[DFT-r2SCAN] SnMoBa2As4 in P-1, no. 2: energy of formation = -0.7 eV/atom
[DFT-r2SCAN] ZnNi2B2 in Cmmm, no. 65: net moment = 0.0 μB/atom
[r²SCAN+rVV10] Ni3GeS5 in R-3m, no. 166: density = 4.67 g/cm³, energy above competing phases = 13 meV/atom
[DFT-r2SCAN] GaTi2Ge2 in P4/mbm, no. 127: density = 6.40 g/cm³, cohesive energy = 4.31 eV/atom, states at Fermi level = 0.551 per eV per atom
[DFT-HSE06] Bi2CdAu2Cs2 in Ibam, no. 72: theoretical band gap = 1.4 eV
[DFT-r2SCAN] HfAuO3 in Pmmm, no. 47: volume = 15 Å³/atom
[DFT-r2SCAN] SrBeSi in P63/mmc, (11-24) surface: surface energy = 1.0 J/m2
[DFT-r2SCAN] MoGa2BaS6 in P21, no. 4: energy above competing phases = 59 meV/atom, cohesive energy = 4.32 eV/atom